{"formula": "4H-NbSe2", "case": "Sn_Nb (site 1 of 3), sublattice concentration 1/16", "xc": "rVV10", "remark": "doubtful: the cell isn't fully relaxed", "substitutional energy [eV]": 3.29}
{"formula": "Ti5MnIr6", "sg": "P2/m", "case": "(001) surface, 19.8 Å film", "xc": "r²SCAN", "remark": "not the ground state", "total magnetic moment per atom [Bohr magnetons per atom]": 0.33}
{"formula": "Ba3Au2Zn2P4", "sg": "P-3m1", "case": "V_Ba^0 (next to 6 Au and 6 P), relative to the pure elements, supercell of 33 atoms", "xc": "HSE", "remark": "doubtful: it includes the strain energy of another functional's geometry", "formation energy E_f [eV]": 3.57}
{"formula": "CrCdO6I(11-20)", "sg": "P312", "case": "10.2 Å thick film", "xc": "r²SCAN+rVV10", "remark": "not the ground state", "EA [eV]": 5.06}
{"formula": "NbGa(001)", "sg": "I4_1/amd", "case": "14.8 Å thick film", "xc": "r²SCAN+SOC", "remark": "doubtful: it includes the strain energy of another functional's geometry", "surface energy γ [J/m^2]": 2.31}
{"formula": "TiP2O6F2", "sg": "P-3", "case": "Ge_P, sublattice concentration 1/6", "xc": "r²SCAN+D3(BJ)", "remark": "doubtful: the moment doesn't fit the electron count, so bands are partly filled on this k-mesh", "total spin magnetic moment of the cell [Bohr magnetons]": 0.778, "largest atomic spin magnetic moment [Bohr magnetons]": 0.049}
{"formula": "PdNiSb(110)", "sg": "F-43m", "case": "8.3 Å thick film", "xc": "LDA", "D(E) averaged from about 0.2 eV below to about 0.2 eV above E_F [states/eV per atom]": 0.772}
{"formula": "ScTi2Ru3", "sg": "P4/mmm", "case": "neutral Ru vacancy (next to 6 Ru and 8 Ti), 54-atom cell", "xc": "r²SCAN+SOC", "D(E) averaged from about 0.4 eV below to about 0.4 eV above E_F [states/eV per atom]": 0.400}
{"formula": "MgSn3Zn2O6", "sg": "Cm", "case": "V_Sn^0 (site 1 of 3), 24-atom supercell", "xc": "r²SCAN+D3(BJ)", "average displacement of first-nearest-neighbor atoms away from the defect site [angstrom]": 0.303, "largest displacement of a host atom [angstrom]": 1.053}
{"formula": "Mo3ReSe8", "sg": "Imm2", "case": "As substituting for Se (site 4 of 4), 1 in 16", "xc": "r²SCAN+D3(BJ)", "lattice constant a [angstrom]": 3.296, "b-axis length [angstrom]": 25.99, "c-axis lattice parameter [angstrom]": 5.689, "average distance from the dopant site to its 3 nearest neighbors [angstrom]": 2.515, "atomic volume change ΔΩ/Ω_0 [%]": -0.410}
{"formula": "Hf5Ru6Sn", "sg": "Immm", "case": "(001) surface, 13.6 Å film", "xc": "PET-MAD-S 1.6 (machine-learned potential)", "surface energy γ [J/m^2]": 2.83}
{"formula": "Ge2ZrTiO6", "sg": "R3m", "case": "Al_Ge (site 2 of 2), sublattice concentration 1/6", "xc": "r²SCAN", "total spin magnetic moment of the cell [Bohr magnetons]": 1.001, "largest atomic spin magnetic moment [Bohr magnetons]": 0.236}
{"formula": "NbRh(110)", "sg": "P2_1/m", "case": "9.5 Å thick film", "xc": "GAM", "theoretical electronic band gap [eV]": 0.00, "lab value": "bulk NbRh (phase not stated): band gap 0 eV (a metal, no gap)"}
{"formula": "HfTi2SiC4", "sg": "P3m1", "xc": "GGA-PBEsol", "K_0 [GPa]": 172}
{"formula": "Zr2Se3Te", "sg": "Cc", "case": "freestanding sheet, 1L", "xc": "r²SCAN+D3(BJ)", "cleaving energy [J/m^2]": 0.30}
{"formula": "CoPt3Ni4", "sg": "Cm", "case": "Ga_Pt (site 3 of 3), sublattice concentration 1/12", "xc": "GGA-PBEsol", "D(E) averaged from about 0.4 eV below to about 0.4 eV above E_F [states/eV per atom]": 1.320, "spin polarisation near the Fermi level [%]": -48.51, "total spin magnetic moment of the cell [Bohr magnetons]": 20.78, "largest atomic spin magnetic moment [Bohr magnetons]": 1.871}
{"formula": "Hf3Ti2S10", "sg": "C2/m", "case": "freestanding sheet, 1L", "xc": "BEEF-vdW", "theoretical lowest direct bandgap [eV]": 0.619}
{"formula": "Li2HgBr4", "sg": "I-4", "xc": "PBEsol0", "elastic stiffness coefficient c44 [GPa]": 7.67, "Poisson's ratio from the Hill-averaged bulk and shear moduli": 0.314, "isotropic aggregate V_P [km s⁻¹]": 2.102, "aggregate shear-wave velocity V_S [km s⁻¹]": 1.095, "Θ_D (elastic) [K]": 119.7}
{"formula": "Rb2PdF3Br", "sg": "Amm2", "xc": "HISS", "theoretical lowest direct bandgap [eV]": 3.769}
{"formula": "Sr2Ni3", "case": "thin film exposing the (100) face, approx. thickness 8 Å, Eu instead of the outermost Sr", "xc": "r²SCAN", "remark": "doubtful: the cells may be in different spin or electronic states, so their differences needn't come from the stated change", "work function [eV]": 2.81}
{"formula": "monoclinic AlNbO4", "sg": "C2/m", "case": "Ga_Al, 25% Ga doping", "xc": "GGA-PBEsol", "theoretical widest DOS gap near the Fermi level E_F [eV]": 3.570, "theoretical energy separation between the highest filled and lowest empty states [eV]": 3.570}
{"formula": "Sr2Rh4ZnSn3", "sg": "P-4m2", "case": "neutral Sn vacancy (4-fold site), 30-atom cell, from the pure elements", "xc": "r²SCAN", "formation energy E_f [eV]": 2.60}
{"formula": "Hg3Zn3S4Se2", "sg": "Pmm2", "case": "Sb_S (site 1 of 4), sublattice concentration 1/8", "xc": "r²SCAN+D3(BJ)-ATM", "remark": "doubtful: the moment doesn't fit the electron count, so bands are partly filled on this k-mesh", "total spin magnetic moment of the cell [Bohr magnetons]": 0.501, "largest atomic spin magnetic moment [Bohr magnetons]": 0.117}
{"formula": "Mg2Zn3Ga4(110)", "sg": "Fmmm", "case": "6.6 Å thick film", "xc": "r²SCAN", "remark": "doubtful: the cells may differ in a second way, such as a distortion that only some of them made, so their differences needn't come from the stated change", "work function [eV]": 4.17}